DFT-r2SCAN run on Sr5RhAg2 [C2/c] finished: mean Bader basin volume (Sr) = 26.3 Å³, mean Bader basin volume (Rh) = 47.2 Å³, mean Bader basin volume (Ag) = 53.3 Å³